Computed values

Q: What does r²SCAN+D3(BJ) give for B2ClBr5 (Pm)?
A: The computed E$_{g}$ (direct) is 4.438 eV.